| crystal | case | theory | remark | result |
|---|---|---|---|---|
| clean Ru(0001) | reaction HfI4 → HfI3* + I* at a full inhibitor layer of trimethoxy(propyl)silane (bound by Si(nPr)(OMe)3 → SiC6H15O3* + ½ H2; 1.9 per nm²), less one molecule per cell,, 1.57 nm² supercell | r2SCAN+rVV10 | an unconfirmed saddle | Bader atomic charge of the Ru atom taking part in the reaction, at the transition state 0.00 e; Bader atomic charge of the Hf atom taking part in the reaction, at the transition state 1.68 e; Bader atomic charge of the I atom taking part in the reaction, at the transition state -0.34 e |
| disordered RuO2 on Ru(0001) with an OH density of 3.8 nm⁻² (ruthenium native-oxide model) | reaction BuSH → SBu* + H* (by S-H scission; BuSH = butanethiol), 1.57 nm² supercell | r2SCAN+rVV10 | one patch of a glass that a learned potential made | Bader atomic charge of the Ru atom taking part in the reaction, at the transition state 1.20 e; Bader atomic charge of the O atom taking part in the reaction, at the transition state -0.96 e; Bader atomic charge of the S atom taking part in the reaction, at the transition state -0.17 e; Bader atomic charge of the H atom taking part in the reaction, at the transition state 0.32 e |
| clean Cu(111) | reaction RuO4 → RuO3* + O* at a full inhibitor layer of (dimethylamino)dimethyl(octyl)silane (bound by SiMe2(nOct)(NMe2) → SiC12H28N* + ½ H2; 1.3 per nm²), 1.48 nm² supercell | r2SCAN+rVV10 | - | Bader atomic charge of the Ru atom taking part in the reaction, at the transition state 1.54 e; Bader atomic charge of the O atom taking part in the reaction, at the transition state -1.04 e |